HISS run on P-site vacancy close to the HfO₂/InP(001) interface (In-terminated substrate), 4.9 Å into the InP from interface 2, the lower cation-terminated (001) face of InP against HfO2, at a site bonded to 4 In (remark: one site in one model; the same calculation in HSE06 missed its lab check) finished: transition level above valence band of InP (+1/-1) = 1.15 eV